Calculated properties

PBEsol on HSE06 geometries run on theta-Al2O3 [C2/m], oxygen-site nitrogen next to oxygen-site fluorine (NO–FO), charge +1, spin 1/2, on the O site with 3 Al at a mean 1.83 Å and the O site with 3 Al at a mean 1.79 Å, about C1 symmetry, nucleus: Al with 3 O at 1.75 to 1.79 Å and 1 N at 1.83 Å, 1.83 Å from the atom with the most spin finished: quadrupole coupling eQVzz/h of ²⁷Al = 5.24 MHz, net spin on the atom (in its Voronoi cell) = 0.005 electrons
HSE06 run on wurtzite AlN [P63mc], aluminum-site zirconium next to aluminum-site silicon (ZrAl–SiAl), charge 0, spin 1, about C1 symmetry, nucleus: Al with 4 N at 1.84 to 1.90 Å, 3.22 Å from the atom with the most spin finished: quadrupole coupling eQVzz/h of ²⁷Al = -2.99 MHz, field-gradient asymmetry η = 0.80, net spin on the atom (in its Voronoi cell) = 0.015 electrons, net s spin on the atom (in its PAW sphere) = 0.002 electrons, net p spin on the atom (in its PAW sphere) = 0.004 electrons, net d spin on the atom (in its PAW sphere) = 0.001 electrons